First-principles data

formula	symmetry	system	functional	remark	result
IrAuZn2Ge2	R3m, no. 160	-	PET-OMat-S (machine-learned potential)	-	volume 18.5 Å³/atom
CuSeO4	Cmcm	-	PBEsol	-	lattice constant a 5.495 Å; lattice constant b 8.039 Å; lattice constant c 6.483 Å; density 4.789 g/cm³; mean distance to the nearest neighbour 1.721 Å; shortest distance from O to its first shell of neighbours 1.661 Å
copper scandium oxide	R3m, no. 160	-	PBEsol	-	lowest optical phonon at the zone centre (negative if imaginary) 91.77 cm⁻¹
GaAlO3	Cm, no. 8	uniaxial strain ε = -1% along [001]	PET-MAD-S 1.6 (machine-learned potential)	-	energy relative to the unstrained cell 0.946 meV/atom; uniaxial stress, positive in tension -2.935 GPa
ordered Mg0.25Zn0.75O	Cc, no. 9	-	rigid-ion Morse (force field)	-	volume 11.7 Å³/atom
Ce2ZrO6	P-3m1, no. 164	+0.8% (0001) biaxial strain	PBE	-	theoretical band gap 1.70 eV
BiSbSeTe2	C2/m, no. 12	+0.8% (100) biaxial strain	r²SCAN+D3(BJ)	-	longest distance from Sb to its first shell of neighbours 3.073 Å; strain normal to the (100) plane -0.925 %
TaReS4	P-6m2	-	r2SCAN	-	density of states within about 0.2 eV of the Fermi level 0.677 states/eV per atom
ordered AlSe0.75S0.25	P3m1, no. 156	-	PBE0	-	theoretical band gap 2.50 eV
LaZn2Pt3	Cmmm	-0.8% uniaxial strain along [010]	PBEsol	-	longest distance from Pt to its first shell of neighbours 3.315 Å; mean transverse strain 0.311 %
PtCo2Si3	P4/mmm	-	PBEsol	-	resistivity times mean free path, ρλ (mean over directions) 9.165 10⁻¹⁶ Ω m²; resistivity times mean free path, ρλ (in the basal plane) 8.462 10⁻¹⁶ Ω m²; resistivity times mean free path, ρλ (along c) 10.99 10⁻¹⁶ Ω m²
LaAgV2O6	P4/mmm	at 8 GPa	PBE	-	density of states within about 0.2 eV of the Fermi level 0.341 states/eV per atom; spin polarisation near the Fermi level 17.57 %; largest spin moment on one atom 0.630 μB
Ca3In	Fm-3m, no. 225	+0.75% (111) biaxial strain	r2SCAN	-	volume 32.9 Å³/atom
ordered In0.75Ga0.25Se0.5S0.5	P3m1, no. 156	-	PET-MAD-S 1.6+D3(BJ) (machine-learned potential)	without LO-TO splitting	top optical phonon 296 cm-1
ZrTi5N6	C2/m, no. 12	+2% (001) biaxial strain	SevenNet-l3i5 (machine-learned potential)	-	energy relative to the unstrained cell 11.78 meV/atom; mean in-plane stress, positive in tension 9.230 GPa
hexagonal BaVS3	P63/mmc	-	r2SCAN	-	density of states within about 0.2 eV of the Fermi level 0.423 states/eV per atom; spin polarisation near the Fermi level 92.22 %; largest spin moment on one atom 1.127 μB